DFT results

Calculations on In₅AlP₅As in P3m1, No. 156 with DFT-r2SCAN yield a conduction-band effective mass of 0.08 m_e.
Calculations on 4H-SiC in P6₃mc, No. 186 (+2% biaxial strain in the (0001) plane) with DFT-PBE yield a lattice constant a of 3.156 Å, a unit-cell parameter c of 10.09 Å, a crystal density of 3.060 g/cc, an average nearest-neighbour interatomic distance of 1.905 Å, a shortest center-to-vertex distance in the C coordination polyhedron of 1.902 Å and a largest C–ligand distance in the first coordination shell of 1.925 Å. When unstrained SiC (4H, P63mc) is measured, a = 3.081, c = 10.085 Å and the density is 3.2 g/cm³.
With DFT-r2SCAN, we obtain for Sn₂SO₃ in R-3m, No. 166 a V/N of 16.6 Å^3/atom.
With DFT-PBEsol, we obtain for a sheet of TiSSe a near-Fermi-level density of states (DOS, window half-width ≈ 0.2 eV) of 0.280 states/eV per atom.